PBEsol gives Au1 Cu1 Ge2 Zn2 (space group R3m) (-1% uniaxial strain along [0001]) a mean strain normal to the load axis of 0.392 %. PBE predicts that O9 Pb3 Ti2 Zr1 (space group P4mm) (+0.8% uniaxial strain along [001]) has a mean strain normal to the load axis of -0.164 %. PBEsol gives La2FeAlO6 (space group R-3) (-1.5% uniaxial strain along [0001]) a mean strain normal to the load axis of 2.784 %. PBEsol predicts that WGe2 (space group I4/mmm) (-1.5% uniaxial strain along [001]) has a mean strain normal to the load axis of 0.305 %. PBEsol predicts that Mo1 N5 W4 (space group P-6m2) (+1% uniaxial strain along [0001]) has a mean strain normal to the load axis of -0.297 %. PBE gives SnSi3 (space group P-4m2) (+1.5% uniaxial strain along [110]) a mean strain normal to the load axis of -0.413 %. PBEsol predicts that TiSi6C7 (space group R3m) (-0.75% uniaxial strain along [0001]) has a mean strain normal to the load axis of 0.102 %. PBEsol predicts that Na2 O12 Sr1 V4 (space group P4/nbm) (-3% uniaxial strain along [110]) has a mean strain normal to the load axis of 0.987 %. r2SCAN+D3(BJ) predicts that Hf1 Pt1 S2 Se2 (space group P3m1) (+2% uniaxial strain along [1-100]) has a mean strain normal to the load axis of -0.536 %. PBEsol predicts that C1 Fe1 V1 (space group P3m1) (-0.8% uniaxial strain along [0001]) has a mean strain normal to the load axis of 0.210 %. PBEsol gives HfO2 (space group P42/nmc) (+2% uniaxial strain along [001]) a mean strain normal to the load axis of -0.208 %. PBEsol predicts that Ga1 Zn5 (space group P-6m2) (-4.5% uniaxial strain along [1-100]) has a mean strain normal to the load axis of 1.996 %.